Calculated properties

Task: estimate the r2SCAN+rVV10 result for the reaction [C5H8N]* + Hf(NMe2)4 → NMe2* + [C5H8N]Hf(NMe2)3* (Hf(NMe2)4 = tetrakis(dimethylamido)hafnium) at a full inhibitor layer of pentanenitrile (bound by BuCN → C5H8N* + ½ H2; 2.7 per nm²) on W(110) (clean surface) (1.48 nm² cell).
Answer: Bader charge of the reacting W atom at the transition state 0.54 e and Bader charge of the reacting Hf atom at the transition state 2.41 e